Ti4GeB4N [P6_3/mmc, No. 194]
functional: r2SCAN meta-GGA
V/N: 10.2 Å3/atom

Ge15Si3Se28S8 [Pmm2]
functional: HSEsol
V/N: 24.7 Å3/atom